When the etch step (*Ge)3Ge(OCH3) + H2O(g) → (*Ge)2Ge(OCH3)(OH) + *GeH (H2O breaking the Ge-Ge back bond) on Ge(111), with one H on each top Ge atom (1.25 nm² cell) is calculated with r2SCAN+rVV10 (remark: this method missed its lab check on barriers), the activation barrier (from the adsorbed state) is 2.07 eV, the transition-state energy (relative to the separated reactants) is 1.72 eV and the reverse barrier is 1.00 eV.
We ran r2SCAN+rVV10 on zinc cluster (n = 5) on a bare GaAs(110) substrate (lowest in energy among the heaped or upright isomers) and found that its shortest Zn-Zn distance within the cluster is 2.50 Å, its shortest distance to a surface Ga atom is 2.45 Å, its net Bader charge on the cluster is 0.89 e, its net Hirshfeld spin moment on the cluster is 0.0 μB and its adhesion energy against the free cluster frozen in this shape (positive if bound) is 4.62 eV.